a free-standing (011) slab of polar orthorhombic (Pca21) HfO<sub>2</sub> with 8 cation layers (c as the polar axis, 1×2 slab, 1 O²⁻ removed from the negative side and placed on the positive side in each 74 Å² cell) was studied in r2SCAN+rVV10 (remark: not checked against measurements), where its bulk-referenced out-of-plane strain between cation planes 7 and 8 (labeled from the face with positive bound polarization charge) equals -9.8 %.